First-principles data

- amorphous In-Ga-O with In:Ga = 1:2, O atom (bonded to 1 In and 2 Ga at 1.87 to 2.14 Å), undefected host, quenched structure no. 8: LAK on r2SCAN geometries (remark: such values missed their lab check; a learned potential made the glass) ¹⁷O C_Q 2.67 MHz
- amorphous In-Zn-O with In:Zn = 1:2, O atom (bonded to 1 In and 3 Zn; 3.26 Å from the defect) at interstitial H (charge -1; as H on metal; nearest metals Zn at 1.7 Å, In at 2.0 Å, Zn at 2.7 Å, In at 2.8 Å and Zn at 2.9 Å): LAK on r2SCAN geometries (remark: such values missed their lab check; a learned potential made the glass; usually not the lowest form at this charge; includes a lasting rearrangement of the glass) ¹⁷O C_Q -2.45 MHz
- amorphous In-Zn oxide (In:Zn = 2:1), O atom (neighbours Zn at 2.10 Å (which has 4 O), In at 2.11 Å (4 O), In at 2.11 Å (6 O), In at 2.32 Å (6 O); 2.59 Å from the defect) at interstitial H (charge -1; as H on metal; nearest metals Zn at 1.9 Å, In at 2.0 Å, Zn at 2.1 Å, Zn at 2.8 Å and In at 3.3 Å): HSE06 on r2SCAN geometries (remark: such values missed their lab check; a learned potential made the glass; usually not the lowest form at this charge) ¹⁷O C_Q 2.57 MHz, asymmetry η_Q of the quadrupole coupling tensor 0.60
- a-InGaZnO (In:Ga:Zn = 1:1:2), O atom (bonded to 1 In, 1 Ga and 2 Zn at 1.87 to 2.31 Å), undefected host, quenched structure no. 8: LAK on r2SCAN geometries (remark: such values missed their lab check; a learned potential made the glass) ¹⁷O C_Q 3.31 MHz
- a-InGaZnO (In:Ga:Zn = 3:2:1), O atom (bonded to 1 In, 1 Ga and 1 Zn; 3.83 Å from the defect) at an O vacancy holding one H (charge +1; as H on metal; the missing O was bonded to 1 Ga and 3 Zn; nearest metals Ga at 1.8 Å, Zn at 2.1 Å, Zn at 2.4 Å, Zn at 2.5 Å and In at 3.2 Å): HSE06 on r2SCAN geometries (remark: such values missed their lab check; a learned potential made the glass) ¹⁷O C_Q 5.20 MHz
- amorphous Ga-Zn-O with Ga:Zn = 1:1, O atom (bonded to 2 Ga and 2 Zn; 3.04 Å from the defect) at interstitial H (charge -1; as H on metal; nearest metals Ga at 1.6 Å, Zn at 2.1 Å, Ga at 2.9 Å, Zn at 3.0 Å and Zn at 3.3 Å): HSE06 on r2SCAN geometries (remark: such values missed their lab check; a learned potential made the glass; usually not the lowest form at this charge) ¹⁷O C_Q 2.93 MHz
- amorphous In-Ga-Zn oxide (In:Ga:Zn = 2:3:1), O atom (bonded to 1 In and 2 Ga at 1.81 to 2.06 Å), defect-free, quenched sample 3: LAK on r2SCAN geometries (remark: such values missed their lab check; a learned potential made the glass) ¹⁷O C_Q 5.70 MHz
- amorphous Ga-Zn-O with Ga:Zn = 5:1, O atom (bonded to 3 Ga; 3.11 Å from the defect) at an O vacancy holding one H (charge +1; as H on metal; the missing O was bonded to 3 Ga; nearest metals Ga at 1.8 Å, Ga at 2.1 Å, Ga at 2.9 Å, Ga at 3.1 Å and Ga at 3.7 Å): HSE06 on r2SCAN geometries (remark: such values missed their lab check; a learned potential made the glass; includes a lasting rearrangement of the glass) ¹⁷O C_Q 5.31 MHz
- a-InGaZnO (In:Ga:Zn = 3:1:1), O atom (bonded to 1 In, 1 Ga and 2 Zn at 1.87 to 2.27 Å), undefected host, quenched structure no. 5: LAK on r2SCAN geometries (remark: such values missed their lab check; a learned potential made the glass) ¹⁷O C_Q 2.46 MHz
- amorphous In-Ga-O with In:Ga = 2:1, O atom (bonded to 2 In and 1 Ga; 3.39 Å from the defect) at an O vacancy (charge +2; the missing O was bonded to 2 In and 1 Ga; nearest metals Ga at 1.9 Å, In at 2.5 Å, In at 2.8 Å, In at 3.2 Å and In at 3.6 Å): r2SCAN (remark: such values missed their lab check; a learned potential made the glass; includes a lasting rearrangement of the glass) ¹⁷O C_Q 5.26 MHz, asymmetry η_Q of the quadrupole coupling tensor 0.56
- amorphous Ga2O3, O atom (bonded to 3 Ga; 3.64 Å from the defect) at interstitial H (charge -1; as H on metal; nearest metals Ga at 1.6 Å, Ga at 2.8 Å, Ga at 2.9 Å, Ga at 3.0 Å and Ga at 3.2 Å): r2SCAN (remark: such values missed their lab check; a learned potential made the glass; usually not the lowest form at this charge) ¹⁷O C_Q 6.23 MHz, asymmetry η_Q of the quadrupole coupling tensor 0.45
- amorphous Ga-Zn oxide (Ga:Zn = 1:2), O atom (neighbours Zn at 1.89 Å (which has 4 O), Zn at 1.92 Å (4 O), Zn at 1.94 Å (3 O), Zn at 2.14 Å (4 O); 3.03 Å from the defect) at interstitial H (charge -1; as H on metal; nearest metals Zn at 1.6 Å, Zn at 2.0 Å, Zn at 2.7 Å, Zn at 2.9 Å and Zn at 3.0 Å): LAK on r2SCAN geometries (remark: such values missed their lab check; a learned potential made the glass; usually not the lowest form at this charge; includes a lasting rearrangement of the glass; the sign means little, as η is near 1) ¹⁷O C_Q -3.24 MHz, asymmetry η_Q of the quadrupole coupling tensor 0.88
- amorphous In-Ga-O with In:Ga = 1:1, O atom (bonded to 2 In and 2 Ga; 2.86 Å from the defect) at an O vacancy (charge 0; the missing O was bonded to 3 In and 1 Ga; nearest metals In at 1.7 Å, In at 2.0 Å, In at 2.4 Å, Ga at 2.4 Å and Ga at 3.4 Å): LAK on r2SCAN geometries (remark: such values missed their lab check; a learned potential made the glass) ¹⁷O C_Q -2.01 MHz
- amorphous In-Ga-Zn oxide (In:Ga:Zn = 2:1:3), O atom (bonded to 1 In and 3 Zn at 1.90 to 2.06 Å), defect-free, quenched sample 3: r2SCAN with semicore states (remark: such values missed their lab check; a learned potential made the glass) ¹⁷O C_Q 1.70 MHz
- a-InGaZnO (In:Ga:Zn = 4:2:3), O atom (bonded to 3 In; to 4 In without the defect; 2.36 Å from the defect) at an O vacancy (charge +2; the missing O was bonded to 2 In, 1 Ga and 1 Zn; nearest metals In at 2.1 Å, Zn at 2.3 Å, Ga at 2.5 Å, In at 2.7 Å and In at 3.4 Å): LAK on r2SCAN geometries (remark: such values missed their lab check; a learned potential made the glass) ¹⁷O C_Q 3.92 MHz
- amorphous Ga-Zn-O with Ga:Zn = 2:1, O atom (bonded to 3 Ga; 2.20 Å from the defect) at an O vacancy holding two H (charge +2; as one H on metal and a hydroxyl; the missing O was bonded to 2 Ga and 1 Zn; nearest metals Zn at 1.7 Å, Ga at 1.8 Å, Ga at 3.1 Å, Ga at 3.3 Å and Ga at 3.3 Å): HSE06 on r2SCAN geometries (remark: such values missed their lab check; a learned potential made the glass; includes a lasting rearrangement of the glass) ¹⁷O C_Q 5.28 MHz